Calculated properties

cubic BaSrLiRuO₆ [F-43m] was studied in DFT-HSE06, where its Poisson's ratio (Hill) equals 0.312, its longitudinal wave speed c_L in a polycrystal equals 5.181 km/s, its isotropic aggregate V_S equals 2.708 km/s and its Debye temperature from elastic constants equals 389.8 K.

Within DFT-r2SCAN, cubic TiB₁₂ [Fm-3m] (in the HfB₁₂ lattice) is found to have a Poisson's ratio (Hill) of 0.168, a longitudinal wave speed c_L in a polycrystal of 12.66 km/s, an isotropic aggregate V_S of 7.996 km/s and a Debye temperature from elastic constants of 1327 K.

cubic AuCu₇ [Fm-3m] was studied in DFT-PBEsol, where its Poisson's ratio (Hill) equals 0.344, its longitudinal wave speed c_L in a polycrystal equals 4.734 km/s, its isotropic aggregate V_S equals 2.307 km/s and its Debye temperature from elastic constants equals 335.4 K.

Within HSEsol, cubic Cr₆GaP [Pm-3] is found to have a Poisson's ratio (Hill) of 0.261, a longitudinal wave speed c_L in a polycrystal of 8.100 km/s, an isotropic aggregate V_S of 4.608 km/s and a Debye temperature from elastic constants of 689.2 K.